crystal  space group  theory  density [g/cm³]  energy above competing phases [meV/atom]  cohesive energy [eV/atom]
Li2BaSrN2  P-4m2  r2SCAN  3.84  25  3.31